Calculated properties

gas-phase dissociative electron attachment e⁻ + Rh(iPr-amd)(CO)2 → Rh(CO)2⁻ + iPr-amd, iPr-amd: N,N'-diisopropylacetamidinato / B2GP-PLYP-D3(BJ)//ωB97X-D3(BJ) (remark: not checked against measurements) / thermochemical threshold at 0 K 1.80 eV
chemisorbed O atom on acac-modified Rh(111) (ligand density 1.3 nm⁻²), 1.57 nm² cell, acac: acetylacetonate / rev-vdW-DF2 (remark: this method missed its lab check on clean surfaces) / formation energy referenced to gas-phase H2O and H2 0.21 eV
SiC (F-43m, #216), H interstitial at the C-core Lomer dislocation, Burgers vector 1/2⟨110⟩, line along ⟨110⟩, glide plane (001), core structure: 5/7 ring, one defect per 12.3 Å of line / HSE06 on r2SCAN geometries (remark: the same calculation in r2SCAN missed its lab check in Si; the crystal between the cell's cores is strongly sheared) / defect–dislocation interaction energy at defect charge q = +1, with attraction counted as positive 1.26 eV / defect–dislocation interaction energy at defect charge q = -1, with attraction counted as positive 1.08 eV
amorphous Ga2O3, O atom (of a hydroxyl; neighbours Ga at 1.93 Å (which has 5 O), Ga at 1.96 Å (5 O); H at 0.981 Å; 0.98 Å from the defect) at interstitial H (charge -1; as a hydroxyl; nearest metals Ga at 2.4 Å, Ga at 2.5 Å, Ga at 2.5 Å, Ga at 2.6 Å and Ga at 2.7 Å) / r2SCAN meta-GGA (remark: not checked against measurements; a learned potential made the glass; metals trap two of the electrons, and in HSE06 such forms are almost never as stable as charge +1; includes a lasting rearrangement of the glass; without the cell's charged background, about 0.2 eV higher per unit of positive charge; with the core hole its sign may differ) / initial-state O 1s core-level binding energy shift relative to the O average in the defect-free film -0.29 eV / initial-state O 1s core-level binding energy shift relative to the same atom in the defect-free structure -0.59 eV
5-layer stack of WSe2 in AbA BcB CaC BcB CbC stacking, site order: bottom to top, uppercase = anion / DFT-LDA (remark: not checked against measurements; the LDA lacks long-range dispersion) / per-interface interlayer cohesive energy 12.69 meV/Å^2
a Si dangling bond (backed by two N and one O) near the interface of Si4O5N2 on Si(001), 4.1 Å into the amorphous Si4O5N2 from interface 1, total charge 0, reaction: Si• + HF → Si-F + H / HISS (remark: one path at one site in one model; not checked against measurements) / forward reaction barrier 2.21 eV / activation energy of the reverse reaction 1.81 eV / E_FS − E_IS 0.40 eV
an O vacancy near the interface of amorphous HfO2 on amorphous InGaZn4O7, 1.8 Å into the amorphous InGaZn4O7 from interface 1, at a site bonded to 1 Ga + 1 In + 2 Zn, Fermi level at the VBM of amorphous InGaZn4O7, against O2 molecules / r2SCAN meta-GGA (remark: one site in one model; not converged with the cell's size; not checked against measurements) / defect formation energy in charge state 0 3.53 eV
reaction of ZnCl2 with H2O2 to form Zn(OOH)Cl and HCl in the gas phase / collision-limit rate theory on r2SCAN-D4//ωB97X-D3(BJ) (remark: the same calculation in ωB97M-V missed its lab check on rates; no saddle was found, and the real rate may be far lower) / upper-bound log₁₀[k_∞(100 °C)/(cm³ molec⁻¹ s⁻¹)] -20.5 / upper-bound log₁₀[k_∞(200 °C)/(cm³ molec⁻¹ s⁻¹)] -17.9 / upper-bound log₁₀[k_∞(300 °C)/(cm³ molec⁻¹ s⁻¹)] -16.3 / upper-bound log₁₀[k_∞(400 °C)/(cm³ molec⁻¹ s⁻¹)] -15.1
clean (0001) surface of ruthenium, reaction Mo(PhEt)2 → C16H19Mo* + H* (by C-H scission; Mo(PhEt)2 = bis(ethylbenzene)molybdenum), supercell area of 1.01 nm² / RPBE//r2SCAN+rVV10 (remark: r2SCAN+rVV10 missed its lab check on barriers; a structure isn't fully relaxed; crowded by its periodic images) / transition-state level, with the zero of energy at the separated reactants 0.78 eV
the gas-phase dissociative ionization e⁻ + BF2Cl → BF2 + Cl⁺ + 2 e⁻ / ωB97M-V//ωB97X-D3(BJ) (remark: not checked against measurements) / thermochemical threshold at 0 K 18.30 eV
clean bixbyite-type In2O3(111), etch step CHF3(g) → CHF2 (on 1 O) + F (on 2 In) (CHF3 breaking its C-F bond), in-plane cell area of 1.78 nm² / HSE06-D3(BJ)//r2SCAN+rVV10 (remark: not checked against measurements) / E_ads of the reactant (negative if bound) -0.50 eV / ΔE (separated reactants → product) -2.05 eV
gallium zinc oxide (amorphous, 1 Ga per 5 Zn), Ga atom (bonded to 4 O; 3.27 Å from the defect) at interstitial H (charge -1; as H on metal; nearest metals Zn at 1.7 Å, Zn at 2.0 Å, Zn at 2.2 Å, Zn at 3.0 Å and Ga at 3.2 Å) / r2SCAN meta-GGA (remark: such values missed their lab check; a learned potential made the glass; usually not the lowest form at this charge) / ⁷¹Ga quadrupole coupling constant (C_Q) 16.0 MHz / asymmetry parameter of the nuclear quadrupole interaction 0.25
amorphous InGaZnO4 (cooled at 270 K/ps), O atom (bonded to 2 In, 1 Ga and 1 Zn at 1.98 to 2.20 Å), defect-free, quenched sample 1 / HSE06 on r2SCAN geometries (remark: such values missed their lab check; a learned potential made the glass) / oxygen-17 quadrupolar coupling C_Q 2.85 MHz
polar orthorhombic (Pca21) Hf0.5Zr0.5O2 with Zn on 3.12% of the cation sites and compensating vacancies on 1.56% of the O sites, zero stress, one Zr16Hf15ZnO63 SQS supercell, coherent switching path through the t-phase / r2SCAN+rVV10 (remark: not checked against measurements) / ferroelectric switching barrier 46.7 meV per formula unit / ΔE(reversed − initial), same dopant site occupancy 10.2 meV per formula unit / spontaneous polarization P_s (half the switched charge along c) 49.3 μC cm⁻²
ZnO (P63mc) with F on 1.39% of the O sites (5.9×10²⁰ cm⁻³), periodic array of neutral dopants, at the undoped r2SCAN lattice, no spin-orbit coupling / r2SCAN meta-GGA (remark: not checked against measurements) / Fermi velocity relative to that of the undoped band, corrected for supercell zone folding 0.99 / unfolded-band spectral weight at k_F 99 % / F-projected weight of the band at E_F 0.5 % / contribution of the replaced host atom to the band at the Fermi surface before doping 0.8 %
the reaction MoI2* → MoI* + I* on Si-terminated Mo3Si(110) / optB88-vdW//rev-vdW-DF2 (remark: the same calculation in rev-vdW-DF2 missed its lab check) / barrier height from the adsorbed reactant to the transition state 0.47 eV